Relaxed structures from a DFT study of ZnEt2 adsorbed on bare α-Al2O3(1-102)

They can include metastable forms and reference structures, such as a clean host or a free molecule. Learned potentials proposed many of the starting structures, and made any amorphous part.

A slab (Al60C4H10O90Zn), relaxed in r2SCAN+rVV10 with the first 50 atoms held:
165
Lattice="10.7983 0 0 0.6738 11.2722 0 0 0 33" pbc="T T F"
O 1.942 0.214 5
O 6.597 0.615 5
O 8.556 2.468 5
O 2.412 2.869 5
O 4.371 4.723 5
O 9.026 5.123 5
O 10.985 6.977 5
O 4.841 7.378 5
O 6.8 9.231 5
O 0.657 9.632 5
Al 8.32 0.701 5.405
Al 1.066 1.7 5.405
Al 4.136 2.955 5.405
Al 7.68 3.955 5.405
Al 10.749 5.21 5.405
Al 3.495 6.209 5.405
Al 6.565 7.464 5.405
Al 10.109 8.464 5.405
Al 2.38 9.719 5.405
Al 5.924 10.718 5.405
O 10.227 0.906 5.92
O 4.373 1.151 5.92
O 6.042 3.16 5.92
O 10.987 3.405 5.92
O 1.858 5.415 5.92
O 6.802 5.66 5.92
O 8.472 7.669 5.92
O 2.618 7.914 5.92
O 4.287 9.924 5.92
O 9.231 10.169 5.92
Al 2.884 0.315 6.686
Al 6.163 1.457 6.686
Al 9.498 2.569 6.686
Al 1.978 3.712 6.686
Al 5.314 4.824 6.686
Al 8.592 5.966 6.686
Al 1.129 7.078 6.686
Al 4.408 8.221 6.686
Al 7.743 9.333 6.686
Al 11.021 10.475 6.686
O 7.975 1.323 7.135
O 1.775 1.754 7.135
O 3.791 3.577 7.135
O 8.389 4.008 7.135
O 10.404 5.831 7.135
O 4.204 6.263 7.135
O 6.22 8.086 7.135
O 10.818 8.517 7.135
O 2.035 10.34 7.135
O 6.633 10.772 7.135
O 5.487 1.725 8.413
O 10.093 2.152 8.413
O 1.303 3.978 8.412
O 5.907 4.404 8.414
O 7.914 6.232 8.411
O 1.725 6.661 8.41
O 3.733 8.488 8.41
O 8.339 8.915 8.41
O 10.344 10.745 8.411
O 4.155 11.171 8.412
Al 8.592 0.93 8.806
Al 1.105 2.056 8.805
Al 4.407 3.18 8.805
Al 7.717 4.304 8.804
Al 11.022 5.432 8.802
Al 3.534 6.559 8.803
Al 6.836 7.688 8.803
Al 10.148 8.816 8.803
Al 2.654 9.945 8.802
Al 5.966 11.073 8.805
O 7.097 0.097 9.5
O 1.236 0.346 9.496
O 2.913 2.352 9.504
O 7.846 2.6 9.503
O 9.524 4.603 9.498
O 3.661 4.853 9.504
O 5.34 6.854 9.501
O 10.275 7.108 9.493
O 1.156 9.115 9.493
O 6.093 9.362 9.496
Al 3.044 0.642 10.189
Al 6.351 1.771 10.202
Al 9.656 2.897 10.198
Al 2.168 4.022 10.206
Al 5.465 5.144 10.199
Al 8.779 6.274 10.186
Al 1.284 7.409 10.182
Al 4.597 8.53 10.186
Al 7.9 9.661 10.186
Al 11.209 10.791 10.187
O 4.854 0.542 10.583
O 9.458 0.973 10.586
O 0.669 2.798 10.583
O 5.263 3.223 10.589
O 7.275 5.049 10.585
O 1.086 5.481 10.576
O 3.093 7.308 10.577
O 7.703 7.731 10.578
O 9.708 9.563 10.578
O 3.52 9.985 10.578
O 0.608 7.711 11.848
O 2.378 0.934 11.859
O 6.967 1.379 11.875
O 8.991 3.194 11.87
O 2.762 3.639 11.895
O 4.781 5.436 11.873
O 9.397 5.88 11.854
O 5.213 8.127 11.857
O 7.232 9.953 11.855
O 1.031 10.39 11.854
Al 5.466 0.132 12.307
Al 8.779 1.248 12.318
Al 1.283 2.39 12.307
Al 4.564 3.479 12.317
Al 7.873 4.622 12.309
Al 0.406 5.748 12.29
Al 3.686 6.889 12.299
Al 7.025 8 12.3
Al 10.302 9.15 12.301
Al 2.84 10.248 12.296
O 2.194 6.079 13.05
O 10.59 1.546 13.08
O 4.721 1.782 13.075
O 6.377 3.805 13.075
O 0.53 4.043 13.07
O 7.145 6.3 13.064
O 8.816 8.307 13.068
O 2.967 8.553 13.066
O 4.643 10.553 13.066
O 9.58 10.808 13.069
Al 3.109 0.946 13.583
Al 6.619 1.994 13.645
Al 9.703 3.25 13.619
Al 5.517 5.5 13.578
Al 9.047 6.504 13.577
Al 1.324 7.766 13.568
Al 4.87 8.749 13.585
Al 7.943 10.003 13.583
Al 0.69 11.014 13.581
Al 2.355 4.32 13.698
O 6.396 0.209 13.992
O 8.359 2.076 13.999
O 2.238 2.439 13.991
O 4.152 4.314 14.028
O 8.809 4.741 13.993
O 10.772 6.594 13.982
O 4.629 6.978 13.995
O 6.593 8.833 13.99
O 11.247 9.246 13.988
O 2.415 11.079 13.991
H 1.355 5.352 15.24
H 6.06 2.961 15.395
H 0.255 2.904 15.567
H 4.362 0.913 15.837
Zn 3.204 3.192 15.793
C 1.677 4.535 15.908
H 6.656 1.535 16.306
C 5.91 2.333 16.296
C 0.405 3.747 16.264
H 10.305 4.369 16.267
C 4.467 1.845 16.419
H 2.014 5.12 16.771
H 6.169 3.035 17.093
H 0.483 3.271 17.244
H 4.271 1.539 17.45

A slab (Al60C4H10O90Zn), relaxed in r2SCAN+rVV10 with the first 50 atoms held:
165
Lattice="10.7983 0 0 0.6738 11.2722 0 0 0 33" pbc="T T F"
O 1.942 0.214 5
O 6.597 0.615 5
O 8.556 2.468 5
O 2.412 2.869 5
O 4.371 4.723 5
O 9.026 5.123 5
O 10.985 6.977 5
O 4.841 7.378 5
O 6.8 9.231 5
O 0.657 9.632 5
Al 8.32 0.701 5.405
Al 1.066 1.7 5.405
Al 4.136 2.955 5.405
Al 7.68 3.955 5.405
Al 10.749 5.21 5.405
Al 3.495 6.209 5.405
Al 6.565 7.464 5.405
Al 10.109 8.464 5.405
Al 2.38 9.719 5.405
Al 5.924 10.718 5.405
O 10.227 0.906 5.92
O 4.373 1.151 5.92
O 6.042 3.16 5.92
O 10.987 3.405 5.92
O 1.858 5.415 5.92
O 6.802 5.66 5.92
O 8.472 7.669 5.92
O 2.618 7.914 5.92
O 4.287 9.924 5.92
O 9.231 10.169 5.92
Al 2.884 0.315 6.686
Al 6.163 1.457 6.686
Al 9.498 2.569 6.686
Al 1.978 3.712 6.686
Al 5.314 4.824 6.686
Al 8.592 5.966 6.686
Al 1.129 7.078 6.686
Al 4.408 8.221 6.686
Al 7.743 9.333 6.686
Al 11.021 10.475 6.686
O 7.975 1.323 7.135
O 1.775 1.754 7.135
O 3.791 3.577 7.135
O 8.389 4.008 7.135
O 10.404 5.831 7.135
O 4.204 6.263 7.135
O 6.22 8.086 7.135
O 10.818 8.517 7.135
O 2.035 10.34 7.135
O 6.633 10.772 7.135
O 5.487 1.726 8.41
O 10.096 2.151 8.412
O 1.302 3.977 8.414
O 5.909 4.407 8.411
O 7.915 6.234 8.411
O 1.725 6.66 8.412
O 3.73 8.49 8.413
O 8.339 8.915 8.411
O 10.347 10.743 8.412
O 4.151 11.17 8.413
Al 8.595 0.926 8.803
Al 1.107 2.049 8.805
Al 4.406 3.18 8.804
Al 7.719 4.306 8.803
Al 11.023 5.435 8.803
Al 3.534 6.561 8.804
Al 6.835 7.69 8.803
Al 10.149 8.819 8.804
Al 2.654 9.95 8.807
Al 5.959 11.071 8.802
O 7.097 0.096 9.495
O 1.235 0.347 9.509
O 2.912 2.346 9.505
O 7.85 2.6 9.495
O 9.527 4.604 9.496
O 3.66 4.852 9.5
O 5.338 6.859 9.496
O 10.277 7.109 9.495
O 1.157 9.117 9.501
O 6.09 9.363 9.495
Al 3.039 0.642 10.214
Al 6.354 1.769 10.186
Al 9.658 2.897 10.19
Al 2.163 4.016 10.194
Al 5.469 5.152 10.187
Al 8.78 6.277 10.186
Al 1.285 7.408 10.187
Al 4.591 8.538 10.189
Al 7.899 9.66 10.185
Al 11.212 10.786 10.203
O 4.853 0.543 10.577
O 9.458 0.971 10.581
O 0.67 2.789 10.589
O 5.274 3.225 10.578
O 7.277 5.053 10.581
O 1.088 5.476 10.582
O 3.092 7.309 10.581
O 7.7 7.732 10.579
O 9.708 9.562 10.581
O 3.514 9.992 10.588
O 2.395 0.925 11.906
O 6.972 1.374 11.854
O 8.984 3.2 11.856
O 2.782 3.609 11.867
O 4.794 5.449 11.855
O 9.394 5.883 11.856
O 0.612 7.704 11.853
O 5.21 8.131 11.856
O 7.224 9.953 11.853
O 1.022 10.402 11.882
Al 5.449 0.125 12.292
Al 8.778 1.241 12.301
Al 1.277 2.341 12.312
Al 4.597 3.489 12.299
Al 7.872 4.635 12.307
Al 0.404 5.748 12.3
Al 3.69 6.896 12.3
Al 7.022 7.997 12.302
Al 10.305 9.143 12.305
Al 2.835 10.297 12.327
O 10.567 1.551 13.075
O 4.741 1.797 13.052
O 6.381 3.807 13.076
O 0.538 4.048 13.073
O 2.201 6.063 13.06
O 7.143 6.299 13.071
O 8.811 8.306 13.069
O 2.957 8.571 13.083
O 4.63 10.55 13.069
O 9.563 10.804 13.063
Al 6.617 1.998 13.591
Al 9.697 3.252 13.582
Al 2.425 4.272 13.563
Al 5.504 5.504 13.581
Al 9.052 6.504 13.586
Al 1.324 7.758 13.578
Al 4.863 8.755 13.583
Al 7.936 10.004 13.578
Al 11.429 11.007 13.643
Al 3.202 0.963 13.743
O 6.394 0.221 13.981
O 8.341 2.086 13.987
O 2.188 2.488 14.009
O 4.145 4.339 13.985
O 8.818 4.737 13.991
O 10.777 6.585 13.987
O 4.626 6.989 13.989
O 6.587 8.842 13.992
O 11.23 9.225 13.991
O 2.363 11.128 14.047
H 4.528 0.186 15.238
H 9.608 0.594 15.265
H 4.886 2.772 15.586
C 3.887 0.844 15.849
Zn 1.869 1.363 15.799
C 10.04 0.321 16.244
H 11.198 10.614 16.197
C 4.783 1.989 16.346
H 5.777 1.639 16.641
H 3.664 0.157 16.678
H 10.474 2.401 16.654
C 0.172 1.428 16.75
H 9.14 0.193 16.856
H 4.351 2.495 17.214
H 0.347 1.296 17.821

A slab (Al60C4H10O90Zn), relaxed in r2SCAN+rVV10 with the first 50 atoms held:
165
Lattice="10.7983 0 0 0.6738 11.2722 0 0 0 33" pbc="T T F"
O 1.942 0.214 5
O 6.597 0.615 5
O 8.556 2.468 5
O 2.412 2.869 5
O 4.371 4.723 5
O 9.026 5.123 5
O 10.985 6.977 5
O 4.841 7.378 5
O 6.8 9.231 5
O 0.657 9.632 5
Al 8.32 0.701 5.405
Al 1.066 1.7 5.405
Al 4.136 2.955 5.405
Al 7.68 3.955 5.405
Al 10.749 5.21 5.405
Al 3.495 6.209 5.405
Al 6.565 7.464 5.405
Al 10.109 8.464 5.405
Al 2.38 9.719 5.405
Al 5.924 10.718 5.405
O 10.227 0.906 5.92
O 4.373 1.151 5.92
O 6.042 3.16 5.92
O 10.987 3.405 5.92
O 1.858 5.415 5.92
O 6.802 5.66 5.92
O 8.472 7.669 5.92
O 2.618 7.914 5.92
O 4.287 9.924 5.92
O 9.231 10.169 5.92
Al 2.884 0.315 6.686
Al 6.163 1.457 6.686
Al 9.498 2.569 6.686
Al 1.978 3.712 6.686
Al 5.314 4.824 6.686
Al 8.592 5.966 6.686
Al 1.129 7.078 6.686
Al 4.408 8.221 6.686
Al 7.743 9.333 6.686
Al 11.021 10.475 6.686
O 7.975 1.323 7.135
O 1.775 1.754 7.135
O 3.791 3.577 7.135
O 8.389 4.008 7.135
O 10.404 5.831 7.135
O 4.204 6.263 7.135
O 6.22 8.086 7.135
O 10.818 8.517 7.135
O 2.035 10.34 7.135
O 6.633 10.772 7.135
O 5.486 1.726 8.411
O 10.095 2.151 8.413
O 1.303 3.977 8.413
O 5.907 4.405 8.412
O 7.914 6.232 8.411
O 1.725 6.66 8.41
O 3.732 8.49 8.412
O 8.339 8.915 8.411
O 10.346 10.744 8.412
O 4.152 11.172 8.412
Al 8.593 0.927 8.804
Al 1.108 2.051 8.805
Al 4.406 3.179 8.805
Al 7.717 4.304 8.803
Al 11.023 5.434 8.803
Al 3.534 6.56 8.804
Al 6.834 7.688 8.803
Al 10.149 8.817 8.803
Al 2.657 9.952 8.806
Al 5.959 11.072 8.803
O 7.096 0.096 9.496
O 1.237 0.349 9.506
O 2.912 2.349 9.507
O 7.848 2.599 9.497
O 9.526 4.603 9.497
O 3.659 4.852 9.502
O 5.339 6.856 9.497
O 10.277 7.109 9.494
O 1.158 9.117 9.495
O 6.091 9.362 9.494
Al 3.04 0.646 10.215
Al 6.352 1.769 10.191
Al 9.657 2.895 10.191
Al 2.165 4.019 10.199
Al 5.465 5.148 10.193
Al 8.779 6.275 10.184
Al 1.286 7.411 10.183
Al 4.593 8.536 10.188
Al 7.898 9.66 10.183
Al 11.212 10.787 10.193
O 4.853 0.542 10.578
O 9.458 0.971 10.585
O 0.669 2.792 10.587
O 5.269 3.223 10.584
O 7.275 5.05 10.582
O 1.087 5.478 10.579
O 3.093 7.31 10.578
O 7.701 7.73 10.577
O 9.708 9.562 10.579
O 3.52 9.993 10.586
O 0.612 7.709 11.85
O 7.225 9.95 11.85
O 2.396 0.935 11.905
O 6.969 1.375 11.86
O 8.981 3.195 11.858
O 2.773 3.62 11.882
O 4.789 5.444 11.862
O 9.393 5.881 11.854
O 5.211 8.125 11.856
O 1.035 10.395 11.862
Al 5.445 0.126 12.298
Al 8.773 1.237 12.307
Al 1.284 2.359 12.309
Al 4.585 3.476 12.312
Al 7.868 4.631 12.306
Al 0.402 5.752 12.293
Al 3.69 6.895 12.297
Al 7.022 7.995 12.298
Al 10.304 9.144 12.3
Al 2.855 10.289 12.323
O 10.578 1.549 13.082
O 4.728 1.786 13.064
O 6.381 3.803 13.079
O 0.531 4.047 13.061
O 2.198 6.072 13.053
O 7.144 6.295 13.069
O 8.814 8.306 13.064
O 2.963 8.562 13.075
O 4.639 10.541 13.072
O 9.577 10.806 13.066
Al 6.614 1.991 13.607
Al 9.693 3.248 13.578
Al 2.413 4.304 13.601
Al 5.505 5.496 13.581
Al 9.048 6.503 13.58
Al 1.326 7.766 13.575
Al 4.868 8.747 13.584
Al 7.942 9.998 13.571
Al 0.678 11.009 13.584
Al 3.157 0.951 13.763
O 6.4 0.208 13.972
O 8.346 2.079 13.994
O 2.194 2.499 14.019
O 4.15 4.325 14.002
O 8.82 4.736 13.993
O 10.772 6.595 13.978
O 4.627 6.981 13.994
O 6.592 8.833 13.991
O 11.239 9.242 13.99
O 2.39 11.103 14.024
H 4.486 0.162 15.185
H 1.072 4.842 15.345
H 5.415 2.608 15.547
C 4.073 0.901 15.889
Zn 2.529 2.2 16.022
H 2.72 5.198 15.981
C 5.259 1.803 16.286
C 1.699 4.902 16.25
H 6.189 1.244 16.409
H 3.794 0.258 16.732
H 1.263 5.758 16.779
C 1.662 3.598 17.054
H 5.068 2.341 17.218
H 0.627 3.337 17.294
H 2.169 3.736 18.012

A slab (Al60C4H10O90Zn), relaxed in r2SCAN+rVV10 with the first 50 atoms held:
165
Lattice="10.7983 0 0 0.6738 11.2722 0 0 0 33" pbc="T T F"
O 1.942 0.214 5
O 6.597 0.615 5
O 8.556 2.468 5
O 2.412 2.869 5
O 4.371 4.723 5
O 9.026 5.123 5
O 10.985 6.977 5
O 4.841 7.378 5
O 6.8 9.231 5
O 0.657 9.632 5
Al 8.32 0.701 5.405
Al 1.066 1.7 5.405
Al 4.136 2.955 5.405
Al 7.68 3.955 5.405
Al 10.749 5.21 5.405
Al 3.495 6.209 5.405
Al 6.565 7.464 5.405
Al 10.109 8.464 5.405
Al 2.38 9.719 5.405
Al 5.924 10.718 5.405
O 10.227 0.906 5.92
O 4.373 1.151 5.92
O 6.042 3.16 5.92
O 10.987 3.405 5.92
O 1.858 5.415 5.92
O 6.802 5.66 5.92
O 8.472 7.669 5.92
O 2.618 7.914 5.92
O 4.287 9.924 5.92
O 9.231 10.169 5.92
Al 2.884 0.315 6.686
Al 6.163 1.457 6.686
Al 9.498 2.569 6.686
Al 1.978 3.712 6.686
Al 5.314 4.824 6.686
Al 8.592 5.966 6.686
Al 1.129 7.078 6.686
Al 4.408 8.221 6.686
Al 7.743 9.333 6.686
Al 11.021 10.475 6.686
O 7.975 1.323 7.135
O 1.775 1.754 7.135
O 3.791 3.577 7.135
O 8.389 4.008 7.135
O 10.404 5.831 7.135
O 4.204 6.263 7.135
O 6.22 8.086 7.135
O 10.818 8.517 7.135
O 2.035 10.34 7.135
O 6.633 10.772 7.135
O 5.485 1.724 8.41
O 10.095 2.152 8.409
O 1.303 3.981 8.411
O 5.911 4.407 8.41
O 7.916 6.236 8.411
O 1.725 6.662 8.413
O 3.73 8.488 8.413
O 8.339 8.915 8.413
O 10.347 10.741 8.412
O 4.151 11.167 8.413
Al 8.596 0.923 8.802
Al 1.104 2.05 8.803
Al 4.407 3.18 8.803
Al 7.72 4.308 8.803
Al 11.023 5.439 8.803
Al 3.534 6.564 8.805
Al 6.836 7.691 8.805
Al 10.151 8.82 8.806
Al 2.65 9.943 8.804
Al 5.961 11.067 8.803
O 7.096 0.094 9.495
O 1.231 0.344 9.504
O 2.911 2.346 9.498
O 7.849 2.6 9.494
O 9.527 4.607 9.495
O 3.663 4.854 9.495
O 5.34 6.86 9.5
O 10.279 7.111 9.5
O 1.157 9.115 9.507
O 6.09 9.362 9.499
Al 3.035 0.636 10.192
Al 6.352 1.766 10.181
Al 9.654 2.901 10.186
Al 2.167 4.023 10.187
Al 5.473 5.152 10.184
Al 8.782 6.28 10.19
Al 1.285 7.407 10.196
Al 4.594 8.534 10.2
Al 7.903 9.658 10.19
Al 11.212 10.784 10.212
O 4.845 0.541 10.578
O 9.457 0.972 10.575
O 0.665 2.8 10.578
O 5.275 3.222 10.575
O 7.281 5.053 10.58
O 1.09 5.479 10.584
O 3.095 7.308 10.587
O 7.701 7.733 10.585
O 9.712 9.563 10.585
O 3.506 9.986 10.588
O 6.969 1.365 11.848
O 2.355 0.931 11.865
O 8.987 3.199 11.856
O 2.786 3.62 11.855
O 4.803 5.444 11.852
O 9.403 5.88 11.858
O 0.62 7.711 11.867
O 5.205 8.142 11.874
O 7.227 9.954 11.856
O 1.006 10.401 11.905
Al 5.448 0.113 12.294
Al 8.782 1.241 12.29
Al 1.251 2.377 12.301
Al 4.599 3.497 12.293
Al 7.883 4.633 12.304
Al 0.413 5.739 12.308
Al 3.706 6.894 12.311
Al 7.017 8 12.31
Al 10.327 9.168 12.32
Al 2.807 10.247 12.313
O 10.563 1.561 13.052
O 4.726 1.793 13.054
O 6.39 3.798 13.064
O 0.543 4.041 13.077
O 2.21 6.05 13.071
O 7.153 6.296 13.069
O 8.833 8.311 13.078
O 2.963 8.554 13.095
O 4.629 10.571 13.065
O 9.561 10.8 13.064
Al 3.111 1.002 13.553
Al 6.617 1.991 13.569
Al 9.698 3.244 13.6
Al 2.444 4.244 13.58
Al 5.519 5.491 13.579
Al 9.057 6.506 13.584
Al 1.331 7.738 13.586
Al 4.862 8.766 13.645
Al 7.937 10.005 13.581
Al 11.39 11.078 13.744
O 6.383 0.223 13.989
O 8.333 2.08 13.976
O 2.216 2.469 13.989
O 4.167 4.324 13.987
O 8.821 4.734 13.993
O 10.781 6.578 13.995
O 4.642 6.969 13.985
O 6.602 8.835 13.989
O 11.287 9.232 14.042
O 2.423 11.098 14.013
H 9.317 0.493 15.189
H 0.369 2.336 15.539
H 4.177 8.416 15.677
H 4.792 10.121 15.678
C 10.198 0.397 15.844
Zn 1.767 10.507 15.913
C 10.556 1.823 16.294
C 4.389 9.305 16.292
H 9.666 2.423 16.513
H 10.424 11.114 16.68
H 5.218 8.993 16.937
C 3.127 9.717 17.05
H 0.377 1.826 17.195
H 2.733 8.861 17.605
H 3.385 10.464 17.808
